With r²SCAN+rVV10, we obtain for the band of the antisymmetric Hf-O stretch of OH bonded to Hf (mixed with the motion of the slab's own bonds; one mode per cell) at the reacting site before the step O-H* + O-Hf(OH)3* → (O)2Hf(OH)2* + H2O (earlier: HfCl4 binds at O-H and loses Cl as HCl, then H2O replaces the grafted group's Cl with OH, releasing HCl (three times)) on amorphous SiO2 with 4.1 OH per nm² (1.5 nm² cell) (remark: one small patch, and a learned potential made the glass) a mean length of the stretching bonds of 1.928 Å and a Cartesian force constant between the bond's two atoms (along the bond) of 23.4 eV/Å².